Calculated properties

| Formula | Symmetry | System | Theory | Remark | Result |
|---|---|---|---|---|---|
| Co3NiO8 | R-3m, No. 166 | 2D slab, 2-layer | DFT (LDA) | - | DOS within ~0.2 eV of EF 0.723 states/eV per atom; spin polarization around the Fermi energy -54.18 %; largest atomic spin magnetic moment 0.666 Bohr magnetons |
| Hf3CuC | Cmcm | - | DFT (r2SCAN) | - | DOS within ~0.2 eV of EF 0.410 states/eV per atom |
| (010) Mg2GaGe surface | P21/m, No. 11 | 6.0-Å-thick slab | AM05 | - | DOS within ~0.2 eV of EF 0.311 states/eV per atom |
| TaPtSe2Te2 | Pm | - | r2SCAN+D3(BJ) | doubtful: the average over energy may be far from the value at the Fermi level itself, and can even change the other way | DOS within ~0.2 eV of EF 0.514 states/eV per atom |
| (10-10) Hf2Ni4ZnAl surface | P-3m1, No. 164 | 7.0-Å-thick slab | hybrid DFT (HSE06) | - | DOS within ~0.2 eV of EF 0.334 states/eV per atom |
| (010) YIrSi surface | Pnma, No. 62 | 8.4-Å-thick slab | DFT-PBEsol | - | DOS within ~0.2 eV of EF 0.554 states/eV per atom |
| (11-20) TiIrGe surface | P-6m2, No. 187 | 10.6-Å-thick slab | optB88-vdW | - | DOS within ~0.2 eV of EF 0.935 states/eV per atom |
| Pt3Pd2 | - | (110) film, about 8 Å thick ({100} on the underlying cubic axes), with Au for the outermost Pd | HISS | - | DOS within ~0.2 eV of EF 0.768 states/eV per atom |
| (100) NiSe surface | P42/mnm, No. 136 | 9.6-Å-thick slab | hybrid DFT (HSE06) | - | DOS within ~0.2 eV of EF 0.685 states/eV per atom |
| (100) Ag4Cu surface | P4/nmm, No. 129 | 8.6-Å-thick slab | DFT-PBEsol | - | DOS within ~0.2 eV of EF 0.322 states/eV per atom |
| ZrCu2Zn | Fm-3m | (110) surface, 6.5 Å film | r2SCAN+D3(BJ) | - | DOS within ~0.2 eV of EF 0.629 states/eV per atom |
| (10-10) CaPtAl surface | P-62m, No. 189 | 17.8-Å-thick slab | DFT-PBEsol | doubtful | DOS within ~0.2 eV of EF 0.448 states/eV per atom |